Simulation summary

Crystal; Symmetry; Case; Theory; Remark; Result
tetragonal P42/nmc HfO2 with Cd substituting 3.12% of the cation sites and charge-compensating vacancies on 1.56% of the O sites; -; zero stress, one Hf31CdO63 special quasirandom structure (SQS); DFT (r2SCAN); "the same calculation in r2SCAN+rVV10 missed its lab check; the tetragonal cell has distorted in this method"; relative energy with respect to the ferroelectric Pca2_1 phase 60.6 meV per formula unit
clean Mo(110) surface; -; "surface Mo atom (bonded to H and 10 Mo, and to C and Al of the adsorbate; 0.1 Å above the adsorbate-free surface's top heavy atom) beside reacted AlEt3 (split into C4H10Al (on Mo) and C2H5 (on Mo)), 0.89 nm⁻² coverage"; r2SCAN ΔSCF on r2SCAN+rVV10 geometries; "its lab check passed, but had no case like this; other products may be lower"; "BE(Mo 3d5/2) relative to the Fermi edge with single-line experimental calibration 227.78 eV; XPS chemical shift of Mo 3d5/2 from the substrate component -0.11 eV; initial-state term of ΔEB(Mo 3d5/2) relative to the substrate line -0.03 eV; core-hole screening contribution to the Mo 3d5/2 BE shift relative to the substrate signal -0.08 eV"
a free-standing (100) film of 6 cation layers cut from monoclinic (P21/c) HfO2; -; with 2 H2O taken up on each face per 27 Å² cell; r2SCAN+rVV10; not checked against measurements; "average bond length in cation layer 1 from the surface (averaged over both surfaces) 2.131 Å; average bond length in cation layer 2 from the surface (averaged over both surfaces) 2.125 Å; average bond length in cation layer 3 from the surface (averaged over both surfaces) 2.125 Å"
RuH(PF3)3* dissociation to Ru(PF3)3* + H* over the Ru/Si-terminated CsCl-type RuSi(110) slab; -; -; RPBE//rev-vdW-DF2; this method puts whole depositions too far uphill; reaction energy with each species adsorbed separately 0.11 eV
O adsorbed on clean Cu(100), coverage 11.8 nm⁻²; -; simulation cell with a 1.01 nm² cross-section parallel to the surface; r2SCAN+rVV10; a rebuilt layer, which a real surface needn't reach; broken backbonds per supercell 40
superlattice extrinsic stacking fault on (1 1 1) with displacement vector 1/3[-1 -1 2] on each of two planes in L12 Al3Lu; -; -; r2SCAN + Landauer transport; this method missed its lab check on pure metals' clean boundaries; "Sharvin-corrected specific resistance 0.831 fΩ m²; mean probability of electron backscattering at the interface 31.1 %; Landauer conductance divided by cross-sectional area 0.3739 ×10¹⁵ S/m²"
3C-SiC; -; titanium-on-carbon substitution, charge state +2, Ti relaxed off-center, resembling an interstitial–vacancy pair, free-carrier scattering neglected; PBEsol (partly with r2SCAN force constants) + T-matrix and Boltzmann transport; "the same calculation in r2SCAN missed its lab check on dopants that give free carriers; the defect's scattering is probably a little low; may not be converged in the phonon mesh; from a small supercell, whose images affect the defect strongly"; "defect concentration for a 10% reduction in lattice thermal conductivity at 300 K 2.2e+18 cm⁻³; defect concentration for a 50% reduction in lattice thermal conductivity at 300 K 3.6e+19 cm⁻³"
a-In-Zn-O (cation ratio In:Zn = 1:2); -; "In atom (neighbours O at 2.06, 2.23, 2.23, 2.25, 2.26 and 2.38 Å; nearest metal Zn at 3.00 Å; 2.68 Å from the defect) at interstitial H (charge 0; as H on metal; nearest metals Zn at 1.7 Å, Zn at 1.8 Å, In at 2.3 Å, In at 2.7 Å and Zn at 3.5 Å)"; HSE06 on r2SCAN geometries; "a learned potential made the glass; this method's Ga and In couplings were 30 to 70% too small in two measured radicals; the isotropic part lacks core polarization; this form is never the stable one in HSE06"; "¹¹⁵In Fermi contact hyperfine coupling -46.3 MHz; ¹¹⁵In A-tensor principal value (smallest by absolute value) -45.5 MHz; principal ¹¹⁵In hyperfine coupling constant of intermediate magnitude -46.2 MHz; A_max(¹¹⁵In) (hyperfine principal value of largest magnitude) -47.2 MHz"
P2 on Ru(10-15); -; -; rev-vdW-DF2; some starts fell apart, so it may be short-lived; "shortest adsorbate-to-substrate P–Ru bond distance 2.33 Å; d_P–P of the adsorbed species 2.31 Å"
amorphous In-Ga-Zn-O (In:Ga:Zn = 1:3:6); -; "O atom (bonded to 3 Zn; 2.97 Å from the defect) at an O vacancy holding one H (charge -1; as H on metal; the missing O was bonded to 2 Ga and 2 Zn; nearest metals Ga at 1.3 Å, Zn at 1.8 Å, Zn at 2.0 Å, Zn at 3.1 Å and Ga at 3.6 Å)"; DFT (r2SCAN); "such values missed their lab check; a learned potential made the glass; metals trap two of the electrons, and in HSE06 such forms are almost never as stable as charge +1; includes a lasting rearrangement of the glass"; "NQCC C_Q for ¹⁷O 4.26 MHz; η (EFG) 0.47"
melt-quenched amorphous InGaZnO4 (quench rate 270 K/ps); -; "O atom (neighbours Ga at 1.79 Å (which has 4 O), Zn at 1.91 Å (4 O), Zn at 1.92 Å (4 O); 2.41 Å from the defect) at interstitial H (charge 0; as H on metal; nearest metals Zn at 1.8 Å, Zn at 2.0 Å, In at 2.3 Å, Ga at 2.7 Å and Ga at 3.1 Å)"; HSE06 on r2SCAN geometries; "a learned potential made the glass; this form is never the stable one in HSE06"; "s-channel spin population in the atom's projector augmented-wave sphere 0.004 electrons; p-projected spin density integrated over the atomic PAW sphere 0.071 electrons"
reaction Ta(CH3)3Cl2* + Al* → Ta(CH3)3Cl* + AlCl* on Al-terminated Al3Ta(110); -; -; harmonic transition-state theory on rev-vdW-DF2; "this method missed its lab check on barriers; an adsorbed state has a lower form, perhaps behind a barrier; the path may rise further; only an estimate, as no saddle converged"; "log10 of the forward reaction rate per site in s⁻¹ at unit coverages and 200 °C 9.7; log10 of the forward reaction rate per site in s⁻¹ at unit coverages and 300 °C 9.9; log10 of the forward reaction rate per site in s⁻¹ at unit coverages and 400 °C 10.1"
TiN(001)/a-HfO2/TiN(001) MIM structure with 5.2 added oxygen atoms per nm²; -; "Ti atom (bonded to 5 O at 1.80 to 2.22 Å and 1 N at 2.29 Å; 3.4 Å from the defect's centre; 2.1 Å into the amorphous HfO2 from the electrode's outer plane) at Cl on N's site (in the electrode's outer plane) in a stack"; PBEsol ΔSCF on r2SCAN geometries; "atoms' shifts narrowly missed their lab check; one small model of the interface; the stack has a lower, rebuilt form; includes a wider rearrangement of the stack; atoms move off their sites; a final state screened by an electron from the metal, up to 1 eV under the poorly screened one"; "Ti 2p core-level shift relative to the same atom in the defect-free structure 0.65 eV; initial-state Ti 2p binding energy shift relative to the same atom in the defect-free structure 0.58 eV; Ti 2p ΔBE, final-state part (with defect minus without, same atom) 0.07 eV"
zincblende AlAs; F-43m; zinc in an interstitial position; DD-RSH-CAM; "a lower state may be missing; a charge may not be stable; this method missed its lab check on levels"; "zero-phonon line for hole capture in charge state +1 1.44 eV; reorganization energy for hole capture by the q = +1 defect 0.60 eV; luminescence band maximum for radiative capture of a hole by the defect with charge +1 0.85 eV; FWHM at 300 K of the luminescence from hole capture by a centre of charge +1 0.42 eV"
gas-phase ion-pair formation e⁻ + Ru(CO)3(PMe3) → Ru(CO)3⁻ + PMe3⁺ + e⁻; -; -; r2SCAN-D4//ωB97X-D3(BJ); not checked against measurements; thermochemical reaction threshold ΔE(0 K) 7.75 eV
gas-phase dissociation CoMe(CO) → CoMe + CO; -; -; B2GP-PLYP-D3(BJ)//ωB97X-D3(BJ); "not checked against measurements; spin-contaminated; an electronic state is unsure"; dissociation energy at 0 K 2.26 eV